Simulation summary

Compound & Space group & Case & Functional & Remark & CBM effective mass [m₀] \\
\hline
ZnPb$_2$S$_2$Se & #36 & (001)-plane biaxial strain: -1% & r²SCAN & - & 0.39 \\
AlYSc$_2$O$_6$ & #148 & - & MS2 & - & 1.72 \\
Ag$_2$PbC$_2$O$_6$ & #147 & - & MGGAC & - & 1.23 \\
HfMgSi$_2$O$_7$ & #5 & - & r²SCAN & - & 0.70 \\
SnCsH & #11 & - & vdW-DF & - & 0.16 \\
Tl2Al2Se3S & Pm & - & GGA-PBEsol & - & 0.40 \\
AgYS2 & R3m & - & GGA-PBEsol & - & 0.60 \\
C$_{12}$H$_{16}$NiO$_2$S$_8$ & #2 & - & OFR2 & - & 2.67 \\
SnGeSe$_2$ & #31 & - & r²SCAN & - & 0.32 \\
CsNbO3 & R3m & - & GGA-PBEsol & - & 1.71 \\
C$_7$H$_{10}$O$_5$ & #4 & pressurized to 3 GPa & DFT-LDA & - & 3.77 \\
N3Br & Cmc21 & at 4 GPa & HSE06+D3 & - & 1.23 \\
KAgO2 & Pmmm & -1% biaxial strain in the (001) plane & r²SCAN & - & 0.76 \\
La$_2$BaO$_4$ & #63 & +0.75% strain applied along the [100] axis & GGA-PBEsol & - & 0.76 \\
Ag$_3$AsS$_4$ & #31 & [100]–[010] shear strain: +4.5% & GGA-PBEsol & doubtful: the gap is so narrow that the bands may be inverted & 0.08 \\
C$_{20}$H$_{18}$ & #5 & - & r2SCAN+rVV10 & - & 3.04 \\
SnMg$_2$SiAs$_4$ & #82 & (100)-plane biaxial strain: -1% & GGA-PBEsol & - & 0.10 \\
SrMg2Sb2O8 & R-3 & +2.25% biaxial strain in the (0001) plane, other dimensions held & GGA-PBEsol & - & 0.33 \\
TiHf$_4$S$_5$Se$_5$ & #156 & - & r2SCAN+D3(BJ) & doubtful: the gap is so narrow that the bands may be inverted & 1.18 \\
AgZnNbO4 & I-4 & +1.5% biaxial strain in the (001) plane, other dimensions held & DFT-LDA & - & 0.65 \\
Rb$_3$ClBr$_2$ & #164 & - & GGA-PBEsol & - & 0.38 \\
TaYCdSrO$_6$ & #216 & - & GGA-PBEsol & doubtful: two programs disagree under PBEsol & 0.79 \\
CaCu$_2$SiSSe$_3$ & #8 & - & TASK & - & 0.33 \\
Ag2HfTeO6 & R3 & - & MGGAC & - & 0.37 \\